First-principles data

ClO$_{3}$SeYb (Pnma) by DFT (r2SCAN) -> n(Yb 5d) per atom summed over filled states 1.2, ytterbium 5d band centre (filled states only, valence band top at zero) -2.79 eV, n(Yb 4f) per atom summed over filled states 13, ytterbium 4f band centre (filled states only, valence band top at zero) -1.46 eV, n(Se 4p) per atom summed over filled states 2.1, selenium 4p band centre (filled states only, valence band top at zero) -4.67 eV
AsBa$_{2}$BiMg (Cmc2$_{1}$) by r²SCAN+rVV10 -> n(Ba 5p) per atom summed over filled states 6.0, barium 5p band centre (filled states only, valence band top at zero) -13.59 eV, n(Bi 6s) per atom summed over filled states 1.8, bismuth 6s band centre (filled states only, valence band top at zero) -9.90 eV, n(Bi 6p) per atom summed over filled states 4.9, bismuth 6p band centre (filled states only, valence band top at zero) -1.38 eV
Ce$_{3}$NpRb$_{3}$S$_{8}$ (R$\bar{3}$m) by r²SCAN+rVV10 -> n(Rb 4p) per atom summed over filled states 6.0, rubidium 4p band centre (filled states only, valence band top at zero) -11.67 eV, n(Ce 5d) per atom summed over filled states 1.7, n(Ce 4f) per atom summed over filled states 1.2, cerium 4f band centre (filled states only, valence band top at zero) -0.35 eV, n(Np 6d) per atom summed over filled states 2.2
Zn5Ga6Al (C2/m) by DFT (r2SCAN) -> n(Zn 3d) per atom summed over filled states 9.9, barycentre of the filled part of the Zn 3d band referenced to the Fermi energy -7.89 eV, n(Ga 4s) per atom summed over filled states 1.4, barycentre of the filled part of the Ga 4s band referenced to the Fermi energy -6.07 eV, n(Ga 4p) per atom summed over filled states 2.5, barycentre of the filled part of the Ga 4p band referenced to the Fermi energy -4.04 eV
B$_{2}$O$_{10}$Rb$_{2}$Si$_{3}$ (Fdd2) by DFT (r2SCAN) -> n(O 2p) per atom summed over filled states 5.1, oxygen 2p band centre (filled states only, valence band top at zero) -2.62 eV
MnHfSe3 (Ama2) by r²SCAN+rVV10 -> n(Mn 3d) per atom summed over filled states 5.3, manganese 3d band centre (filled states only, valence band top at zero) -2.95 eV, n(Hf 5d) per atom summed over filled states 2.7, n(Se 4p) per atom summed over filled states 4.7, selenium 4p band centre (filled states only, valence band top at zero) -2.93 eV
Au$_{2}$MgPd$_{5}$ (Pbam) by DFT (r2SCAN) -> n(Pd 4d) per atom summed over filled states 9.4, barycentre of the filled part of the Pd 4d band referenced to the Fermi energy -2.24 eV, n(Au 5d) per atom summed over filled states 9.7, barycentre of the filled part of the Au 5d band referenced to the Fermi energy -4.21 eV
Cl$_{4}$MgSr (I4$_{1}$/a) by r²SCAN+rVV10 -> n(Cl 3p) per atom summed over filled states 5.8, chlorine 3p band centre (filled states only, valence band top at zero) -1.30 eV
SbSc$_{4}$SnTe$_{2}$ (P2/m) by r²SCAN+rVV10 -> n(Te 5p) per atom summed over filled states 4.7, barycentre of the filled part of the Te 5p band referenced to the Fermi energy -4.21 eV
cubic Laves phase EuPd$_{2}$ by DFT (r2SCAN) -> n(Eu 5d) per atom summed over filled states 1.6, barycentre of the filled part of the Eu 5d band referenced to the Fermi energy -2.75 eV, n(Eu 4f) per atom summed over filled states 6.8, barycentre of the filled part of the Eu 4f band referenced to the Fermi energy -0.32 eV, n(Pd 4d) per atom summed over filled states 9.3, barycentre of the filled part of the Pd 4d band referenced to the Fermi energy -2.84 eV
CuNi$_{2}$Pd$_{5}$ (I4/mmm) by DFT (r2SCAN) -> n(Ni 3d) per atom summed over filled states 8.7, barycentre of the filled part of the Ni 3d band referenced to the Fermi energy -2.06 eV, n(Pd 4d) per atom summed over filled states 9.4, barycentre of the filled part of the Pd 4d band referenced to the Fermi energy -2.74 eV, n(Cu 3d) per atom summed over filled states 9.8, barycentre of the filled part of the Cu 3d band referenced to the Fermi energy -2.09 eV
Bi$_{2}$GeZr$_{5}$ (Pbam) by DFT (r2SCAN) -> n(Zr 4d) per atom summed over filled states 3.2, barycentre of the filled part of the Zr 4d band referenced to the Fermi energy -1.83 eV, n(Ge 4s) per atom summed over filled states 1.4, barycentre of the filled part of the Ge 4s band referenced to the Fermi energy -8.98 eV, n(Ge 4p) per atom summed over filled states 3.0, barycentre of the filled part of the Ge 4p band referenced to the Fermi energy -2.79 eV
BaRh2Cu (R-3m) by DFT (r2SCAN) -> n(Ba 5p) per atom summed over filled states 6.0, barycentre of the filled part of the Ba 5p band referenced to the Fermi energy -13.35 eV, n(Rh 4d) per atom summed over filled states 8.5, barycentre of the filled part of the Rh 4d band referenced to the Fermi energy -2.19 eV, n(Cu 3d) per atom summed over filled states 9.7, barycentre of the filled part of the Cu 3d band referenced to the Fermi energy -2.59 eV
ZrTiGa (P63/mmc) by DFT (r2SCAN) -> n(Zr 4d) per atom summed over filled states 3.2, barycentre of the filled part of the Zr 4d band referenced to the Fermi energy -1.54 eV, n(Ti 3d) per atom summed over filled states 2.8, barycentre of the filled part of the Ti 3d band referenced to the Fermi energy -1.20 eV, n(Ga 4s) per atom summed over filled states 1.2, barycentre of the filled part of the Ga 4s band referenced to the Fermi energy -6.67 eV
CuIr$_{5}$Ti$_{6}$ (Immm) by DFT (r2SCAN) -> n(Ti 3d) per atom summed over filled states 2.8, barycentre of the filled part of the Ti 3d band referenced to the Fermi energy -2.80 eV, n(Ir 5d) per atom summed over filled states 8.0, barycentre of the filled part of the Ir 5d band referenced to the Fermi energy -3.79 eV, n(Cu 3d) per atom summed over filled states 9.7, barycentre of the filled part of the Cu 3d band referenced to the Fermi energy -3.53 eV
C12H8Br2GeN2 (C2/c) by r²SCAN+rVV10 -> n(N 2p) per atom summed over filled states 3.2, nitrogen 2p band centre (filled states only, valence band top at zero) -5.73 eV, n(H 1s) per atom summed over filled states 0.6, hydrogen 1s band centre (filled states only, valence band top at zero) -6.33 eV, n(Ge 4s) per atom summed over filled states 1.8, germanium 4s band centre (filled states only, valence band top at zero) -5.57 eV
Sc2VO5 (Pna21) by r²SCAN+U -> n(Sc 3d) per atom summed over filled states 1.1, scandium 3d band centre (filled states only, valence band top at zero) -4.04 eV, n(V 3d) per atom summed over filled states 2.9, vanadium 3d band centre (filled states only, valence band top at zero) -3.89 eV, n(O 2p) per atom summed over filled states 4.9, oxygen 2p band centre (filled states only, valence band top at zero) -3.77 eV
Cs$_{2}$O$_{7}$Sb$_{2}$Sc$_{2}$ (P$\bar{3}$m1) by DFT (r2SCAN) -> n(Cs 5p) per atom summed over filled states 5.9, cesium 5p band centre (filled states only, valence band top at zero) -6.82 eV, n(Sc 3d) per atom summed over filled states 1.3, scandium 3d band centre (filled states only, valence band top at zero) -1.97 eV, n(Sb 5s) per atom summed over filled states 1.4, antimony 5s band centre (filled states only, valence band top at zero) -5.54 eV
F$_{6}$Hg$_{3}$S$_{2}$V (C2/m) by r²SCAN+U+rVV10 -> n(F 2p) per atom summed over filled states 5.6, fluorine 2p band centre (filled states only, valence band top at zero) -4.12 eV
AuCaGa$_{2}$Pd (P4/nmm) by DFT (r2SCAN) -> n(Pd 4d) per atom summed over filled states 9.3, barycentre of the filled part of the Pd 4d band referenced to the Fermi energy -3.53 eV, n(Au 5d) per atom summed over filled states 9.6, barycentre of the filled part of the Au 5d band referenced to the Fermi energy -5.35 eV, n(Ga 4s) per atom summed over filled states 1.3, barycentre of the filled part of the Ga 4s band referenced to the Fermi energy -6.53 eV
Hf3TiSb2P2 (P3m1) by DFT (r2SCAN) -> n(Sb 5p) per atom summed over filled states 3.6, barycentre of the filled part of the Sb 5p band referenced to the Fermi energy -3.12 eV, n(P 3p) per atom summed over filled states 3.8, barycentre of the filled part of the P 3p band referenced to the Fermi energy -4.39 eV
InMg$_{6}$Sn$_{5}$ (Immm) by DFT (r2SCAN) -> n(Sn 5p) per atom summed over filled states 3.3, barycentre of the filled part of the Sn 5p band referenced to the Fermi energy -3.04 eV
Pr$_{3}$Sb$_{5}$Ti (P6$_{3}$/mcm) by r²SCAN+rVV10 -> n(Pr 5d) per atom summed over filled states 2.2, n(Ti 3d) per atom summed over filled states 2.9, barycentre of the filled part of the Ti 3d band referenced to the Fermi energy -1.94 eV, n(Sb 5s) per atom summed over filled states 1.6, barycentre of the filled part of the Sb 5s band referenced to the Fermi energy -9.38 eV, n(Sb 5p) per atom summed over filled states 3.6
Ge$_{2}$LaLiPd (I$\bar{4}$m2) by DFT (r2SCAN) -> n(La 5d) per atom summed over filled states 2.1, barycentre of the filled part of the La 5d band referenced to the Fermi energy -2.14 eV, n(La 4f) per atom summed over filled states 0.2, barycentre of the filled part of the La 4f band referenced to the Fermi energy -1.57 eV, n(Pd 4d) per atom summed over filled states 9.3, barycentre of the filled part of the Pd 4d band referenced to the Fermi energy -3.17 eV